First-principles data

Task: estimate the r²SCAN result for B20 iron monosilicide (001) (thickness t = 8.8 Å) (remark: doubtful: it includes the strain energy of another functional's geometry).
Answer: surface energy per unit area 2.7 J/m^2

Q: What does PBE give for the (010) surface of TiSi [Cmmm] (10.3 Å film) (remark: doubtful: it includes the strain energy of another functional's geometry)?
A: The surface energy per unit area is 1.1 J/m^2.